First-principles data

vdW-DF-cx predicts that W3VS7Se [Pm] has a near-Fermi-level density of states (DOS, window half-width ≈ 0.4 eV) of 0.288 states/eV per atom. mBEEF predicts that Ti₂VSi₂ [P4/mbm] has a near-Fermi-level density of states (DOS, window half-width ≈ 0.4 eV) of 0.577 states/eV per atom. DFT-PBEsol predicts that Fe₄RuCoAl₆ [Cmmm] has a near-Fermi-level density of states (DOS, window half-width ≈ 0.4 eV) of 0.876 states/eV per atom, an electron spin polarization in an energy window around EF of -51.06 %, a maximum local spin moment of 1.200 Bohr magnetons and a ΔH_mix relative to Fe₅CoAl₆ (Cmmm) and Ru₅CoAl₆ (Cmmm) of 1.010 meV atom⁻¹. DFT-HSE06 predicts that a neutral In vacancy in Y10In3Te3 [P-62m] (32-atom cell) has a near-Fermi-level density of states (DOS, window half-width ≈ 0.4 eV) of 0.661 states/eV per atom. BLYP+SOC gives MgNi₂AsO₆ [R3] a near-Fermi-level density of states (DOS, window half-width ≈ 0.4 eV) of 0.262 states/eV per atom, a maximum local spin moment of 1.287 Bohr magnetons and a largest magnitude of the atomic orbital moment μL of 0.087 Bohr magnetons. optB88-vdW gives In₅NAsP₂Sb [Pm] a near-Fermi-level density of states (DOS, window half-width ≈ 0.4 eV) of 0.092 states/eV per atom. r2SCAN+rVV10 predicts that LuScMn4C4 [F222] has a near-Fermi-level density of states (DOS, window half-width ≈ 0.4 eV) of 0.667 states/eV per atom. revTPSS gives an indium-for-aluminum substitution (In_{Al}) in NiAs-type aluminum phosphide [P6₃/mmc] (1 of 18 replaced) a near-Fermi-level density of states (DOS, window half-width ≈ 0.4 eV) of 0.190 states/eV per atom.